DFT results

DFT-r2SCAN run on In3GeO6 [Cmc21] finished: reflectance (450 nm) = 5 %, reflectance (550 nm) = 1 %, reflectance (633 nm) = 4 %, reflectance (650 nm) = 7 %
DFT-r2SCAN run on SnIrRhHf [I4̄m2] finished: resistivity times mean free path along worst axis = 78.1 ×10⁻¹⁶ Ω m²